A surface O atom (bonded to H and Si; donating an H bond to S; 1.3 Å below the adsorbate-free surface's top heavy atom) beside reacted EtSH (split into C3H8S (with CH3 from the slab, with no bond to the surface) and H (on O)) on OCH$_{3}$-functionalized α-cristobalite SiO$_{2}$(101) (4.9 groups/nm²) (coverage 0.61 × 10¹⁴ cm⁻²) was studied in r2SCAN+rVV10 (remark: other products may be lower), where its O-H bond distance equals 0.98 Å, its O-Si bond distance equals 1.61 Å and its H-to-acceptor separation in the H bond donated to sulfur equals 2.12 Å.
An O atom (in Cl2HHfO; bonded to H and Hf, and to Hf of the surface) of the adsorbed product of the step O-HfCl3* + H2O → O-HfCl2(OH)* + HCl (earlier: HfCl4 binds at O-H and loses Cl as HCl) on OH-terminated m-HfO$_{2}$(001) (7.6 bridging OH nm⁻²) (coverage 0.95 × 10¹⁴ cm⁻²) was studied in r2SCAN+rVV10 (remark: the product may have lower forms), where its O-H bond distance equals 0.96 Å, its O-Hf bond distance equals 2.04 Å, its interatomic distance of the O-Hf bond (adsorbate to substrate) equals 2.19 Å and its vertical offset Δz from the highest non-H atom of the pre-adsorption surface equals 0.8 Å.
Within r2SCAN+rVV10, a surface O atom (bonded to H and 2 Zn; 0.1 Å above the adsorbate-free surface's top heavy atom; one of 2 alike) beside the adsorbed product of the step O-H* + Sn(tBu)(NMe2)3 → O-Sn(tBu)(NMe2)2* + HNMe2 on hydroxylated (0001) surface of wurtzite ZnO with 5.6 bridging OH groups per nm² (coverage 0.92 × 10¹⁴ cm⁻²) (remark: the slab has an unscreened polarization field; the product may have lower forms) is found to have an O-H bond distance of 0.97 Å, a minimum bond distance r$_{min}$(O–Zn) of 2.03 Å and a longest O–Zn bond length of 2.04 Å.
A surface O atom (bonded to H, Si and Ge; 1.4 Å below the adsorbate-free surface's top heavy atom) beside intact adsorbed RuO4 on Si0.5Ge0.5(100), with OH on each dimer's Si and H on its Ge, on alternate sides of the row (coverage 0.82 per nm²) was studied in r2SCAN+rVV10 (remark: one random arrangement of the alloy; at best metastable, as a reacted form is lower; a bond of the surface opens), where its O-H bond distance equals 0.97 Å, its O-Si bond distance equals 1.77 Å and its O-Ge bond distance equals 2.01 Å.